1. MgAuScO₃ (magnesium gold scandium oxide) (R3m): DFT (r2SCAN) net magnetization 0.00 μB per atom
2. lithium perrhenate (Cmcm): DFT (r2SCAN) net magnetization 0.00 μB per atom
3. Zr8O2N7 (P-3m1): DFT (r2SCAN) net magnetization 0.00 μB per atom
4. Rh9As8 (Fm-3m): r²SCAN+rVV10 net magnetization 0.00 μB per atom